Simulation summary

With PBEsol, we obtain for LiZrRhGe in F-43m an ε(0) of 28.3.

Calculations on MgBr2 in I-42d, tetragonal (with the lattice vectors of MgCl2) with r2SCAN (remark: doubtful: it relaxed to a cell whose proportions differ from the given one's by over 8%) yield an ε(0) of 4.7.

Calculations on chalcopyrite AgAlSe2 (+2% [100] uniaxial strain, lateral dimensions fixed) with r2SCAN yield an ε(0) of 8.7.

Calculations on Cs2N3I in P4/mbm, tetragonal with PBEsol yield an ε(0) of 6.9.